Within DFT (PBEsol), the band of the symmetric C-H stretch of CH3 bonded to Si (3 modes per cell) at the reacting site after the step O-H* + SiMe3(NMe2) → O-SiMe3* + HNMe2 on α-quartz SiO2(0001) surface with 9.7 geminal silanols/nm² (A_cell = 1.4 nm²) (remark: the product may have lower forms) is found to have a mean bond length ⟨r⟩ of the stretching bonds of 1.103 Å.